| compound | system | theory | remark | log K at 25 °C |
|---|---|---|---|---|
| substitution step from [CrO$_2$(OH)$_2$] + H$_4$SiO$_4$ to [CrO$_2$(H$_3$SiO$_4$)(OH)] + H$_2$O in water | ligand, in any protonation state: silicate | PBE0-D3(BJ)/SMD//B3LYP-D4 with no outer waters | not checked against measurements, and ωB97M-V/SMD's mean absolute error on binding constants is 8.1 log units | -0.9 |